Simulation summary

WSSe (P3m1, #156), free-standing 2D crystal, 2 monolayers | PBE+D3(BJ) | electron effective mass 0.57 m_e
Al2B3N4P (Cm, #8), neutral v(N) defect (next to 2 B), cell size N_atoms = 30 | mBJ (remark: doubtful: the moment doesn't fit the electron count, so bands are partly filled on this k-mesh) | cell spin magnetic moment 0.875 Bohr magnetons | largest local spin magnetic moment μ_spin 0.101 Bohr magnetons
La4N3H2F (P2/m, #10) | PET-MAD-S 1.6 (machine-learned potential) | VRH shear modulus G 27.77 GPa | E_VRH 74.45 GPa | maximum phonon frequency at Γ (simulation cell) 942.2 cm-1
IrPtSi2 (010) (P21/m, #11), 7.2 Å thick film | DFT-PBE | surface energy 1.85 J m-2
CdZnO2, (11-20) film, about 8 Å thick (on the ordered crystal's own axes), with Hg for the outermost Cd | DFT (LDA) | electron affinity χ 5.36 eV
Al2InB3Sb3As3 (Cm, #8) | PET-OMat-S (machine-learned potential) | B0 60 GPa
L12 Fe3Pt (Pm-3m), (111) surface, 8.5 Å film | PW91 | DOS near EF (about ±0.2 eV) 1.159 states/eV per atom | spin polarization P close to the Fermi level -71.24 % | largest local spin magnetic moment μ_spin 2.901 Bohr magnetons
In2GaAl3As6 (C2/m, #12), Cd(In) defect, 1 in every 6 substituted | DFT (LDA) | cell parameter a 14.18 Å | lattice parameter b 3.752 Å | lattice parameter c 9.088 Å | doped-site bond distance d_avg, averaged over the 8 nearest neighbours 2.872 Å | change in average atomic volume -0.348 %
CoRuAl2 (P4/mmm) | DFT-r2SCAN | volume per atom 12.3 Å³/atom
Ti2CGe MAX phase (P63/mmc, #194) | DFT-r2SCAN | DOS near EF (about ±0.4 eV) 0.386 states/eV per atom
Ga3SbAs2 (11-20) (P3m1, #156), 8.4 Å thick film | DFT-PBE | surface energy 0.46 J m-2
YInN2 (R-3m, #166), neutral v(Y) defect, 28-atom supercell, referenced to the pure elements | DFT-PBEsol | defect formation enthalpy ΔHf 8.63 eV
TaMoS4 (P-6m2), N substituting for S (next to 3 Ta), 1 in 16 | PBE+D3(BJ) | DOS near EF (about ±0.4 eV) 0.326 states/eV per atom
MgHf2O5 (010) (Cmcm, #63), 10.3 Å thick film | PW91 | VBM depth below vacuum 7.14 eV
HgSnNP (P3m1, #156) | PET-MAD-S 1.6 (machine-learned potential) | lowest q = 0 optical phonon frequency ν_opt (minus sign if imaginary) 45.15 cm-1
In2GaAlSb4 (P-4m2, #115) | DFT-PBEsol | VRH shear modulus G 23.92 GPa | E_VRH 61.25 GPa | C11 82.28 GPa | C12 22.48 GPa | C13 35.36 GPa
TaSiC2 (R3m), neutral H interstitial, 28-atom cell, from the pure elements | LAK (remark: doubtful: it includes the strain energy of another functional's geometry) | defect formation enthalpy ΔHf 0.25 eV
NbWS2Se2, neutral W vacancy in a sheet, 36-atom cell, from the pure elements | MACE-MPA-0 (machine-learned potential) | defect formation enthalpy ΔHf 3.76 eV
Ga5Al3N8 (P3m1, #156), Mn(Al) defect (site 1 of 3), 16.7% Mn-doped | DFT-PBEsol (remark: doubtful: the moment doesn't fit the electron count, so bands are partly filled on this k-mesh) | theoretical HOMO-LUMO gap 0.000 eV
HfZrN2 (P-6m2), (11-20) surface, 6.3 Å film | DFT-PBE | vacuum work function 3.74 eV
In4Se3S, free-standing 2D crystal | DFT-r2SCAN | ΔEf -0.67 eV/atom
SnSe, (001) film, about 12 Å thick, with Te for the outermost Se | rev-vdW-DF2 (remark: doubtful) | vacuum work function 4.00 eV
Ba2CaPbGe4O12 (I4/mmm, #139) | DFT-r2SCAN (remark: doubtful: it includes the strain energy of another functional's geometry) | ΔEf -2.15 eV/atom
Cd5HgS6 (Pm) | Stillinger-Weber (force field) | volume per atom 24.9 Å³/atom
Y2PtZn (P4/mmm, #123) | DFT-PBEsol | DOS near EF (about ±0.4 eV) 0.613 states/eV per atom
SnGeSe2 (11-20) (R3m, #160), 6.2 Å thick film | HSE06@PBE | theoretical electronic band gap 1.00 eV
FeCo4 (110) (I4/mmm, #139), 7.1 Å thick film | DFT-PBE | magnetic moment per atom 1.92 μ_B/atom
Ba2RuSnO6 (Fm-3m) | DFT-PBE | magnetic moment per atom 0.22 μ_B/atom
TiTaVMoSi8 (Pmm2) | DFT-PBE | theoretical electronic band gap 0.00 eV
Ti5NbN6 (100) (C2/m, #12), 4.5 Å thick film | DFT-r2SCAN (remark: doubtful) | DOS near EF (about ±0.2 eV) 0.495 states/eV per atom
HfPtSi (010) (Pnma, #62), 5.9 Å thick film | DFT-r2SCAN | vacuum work function 4.61 eV
BiAsSe2Te (R3m, #160), free-standing 2D crystal, 1-layer | PBE+D3(BJ) | electron effective mass 0.10 m_e